According to HISS, In2ScYN4 (space group P4mm, No. 99) (biaxially strained by +2% in the (001) plane) has an average volume per atom of 13 Å³ per atom.